Computed values

| formula | system | theory | remark | total energy relative to the perovskite end members (0.5 SrTiO3 + 0.5 SrZrO3) [meV per formula unit] |
|---|---|---|---|---|
| (001) superlattice composed of the perovskites SrTiO3 and SrZrO3 | repeating sequence of 1 then 1 cation planes, unstressed cell | LDA | not checked against measurements | 78.4 |